Task: estimate the LDA result for rhombohedral Ag₂Se₃ (R3̄m).
Answer: density of states within about 0.2 eV of the Fermi level 0.488 states/eV per atom

Q: What does HSE06 give for cubic SnTi₃ (Pm3̄m) (shear strain of +1.12% between the [110] and [001] directions)?
A: The density of states within about 0.2 eV of the Fermi level is 0.839 states/eV per atom, the energy relative to the unstrained cell is 0.744 meV/atom and the shear stress is 1.178 GPa.

Task: estimate the HSE12 result for tetragonal Al₃Cu₂Pd (P4/mmm) ((001) biaxial strain, ε = +0.8%).
Answer: density of states within about 0.2 eV of the Fermi level 0.162 states/eV per atom

Task: estimate the r2SCAN result for tetragonal BaNPt (P4₂/mmc) (shear strain of +6.75% between the [100] and [001] directions).
Answer: density of states within about 0.2 eV of the Fermi level 0.285 states/eV per atom, energy relative to the unstrained cell 9.934 meV/atom and shear stress 2.244 GPa

Task: estimate the OFR2 result for MoReIrGe (F-43m).
Answer: density of states within about 0.2 eV of the Fermi level 1.059 states/eV per atom and mean Fermi velocity 2.768 10⁵ m/s

Q: What does LDA give for tetragonal Cd₂S₂SnTe (I4/mmm)?
A: The density of states within about 0.2 eV of the Fermi level is 0.123 states/eV per atom.

Task: estimate the r2SCAN+SOC result for rhombohedral Ru₅W₂ (R3̄m) ((0001) biaxial strain, ε = +2.4%).
Answer: density of states within about 0.2 eV of the Fermi level 1.091 states/eV per atom

Task: estimate the LDA result for tetragonal Ge₂Ni₂PdW (P4mm).
Answer: density of states within about 0.2 eV of the Fermi level 0.765 states/eV per atom